DFT results

1. 3C-SiC (F-43m), La on Si's site, charge -1, no free-carrier scattering, 1e20 defects/cm³: r2SCAN + T-matrix and Boltzmann transport (remark: this method missed its lab check on dopants that give free carriers) mean phonon-defect scattering rate from the mass change alone (2 THz) 1.4 ns⁻¹, mean phonon-defect scattering rate from the mass change alone (3 THz) 13 ns⁻¹, mean phonon-defect scattering rate from the mass change alone (4 THz) 120 ns⁻¹, mean phonon-defect scattering rate from the mass change alone (6 THz) 240 ns⁻¹, mean phonon-defect scattering rate from the mass change alone (8 THz) 74 ns⁻¹, mean phonon-defect scattering rate from the mass change alone (12 THz) 60 ns⁻¹